First-principles data

Ba2Bi2Se5 (barium bismuth selenide) (space group P-3m1, trigonal), point defect As_{Se} (next to 3 Bi), substitution level 1/20 by HSE06+D3(BJ) -> calculated energy gap between occupied and unoccupied states 0.398 eV, net spin magnetic moment per cell 1 Bohr magnetons, maximum local spin moment 0.410 Bohr magnetons